Simulation summary

We ran HISS+SOC on the (010) surface of Na2HOBr (P21/m) (5.6 Å film) and found that its ionization energy is 6.73 eV. When neutral V_Ga (6-fold site) in ordered In1.5Ga1.5Se4 (R-3m, #166) (supercell size: 28 atoms) is calculated with r2SCAN, the electronic DOS in a window of about ±0.4 eV centered on the Fermi energy is 0.107 states/eV per atom.